{"formula": "CsBa2La4Al3Ti2Ta2O22", "sg": "P21/c", "xc": "r²SCAN", "enthalpy of formation [eV per atom]": -3.44}
{"formula": "Zr3Ta6C8", "sg": "P-31m", "case": "(11-22) face", "xc": "RPBE", "N adsorption energy (RPBE) [eV]": -1.49}